Computed values

## Ge2Si3 (space group P-1), neutral Cu interstitial, 30-atom cell, Ge-rich
SevenNet-0 (machine-learned potential) results
ΔE_f: 0.7 eV

## V4ON3 (space group Pm-3m)
PBEsol+U results
density of electronic states g(E) within roughly 0.4 eV on either side of the Fermi level: 0.855 states/eV per atom
highest zone-center phonon frequency of the computed cell: 558.3 cm-1
E_mix (ref. VO and VN, both Fm-3m): -2.741 meV atom⁻¹

## rhombohedral GeCrTe3 (space group R-3), freestanding sheet, 1L
rev-vdW-DF2 results
cleavage energy E_cl: 0.3 J/m^2

## orthorhombic WCSe (space group Pmn21), freestanding sheet, 1L
PBE+D3(BJ) results
WF: 4.4 eV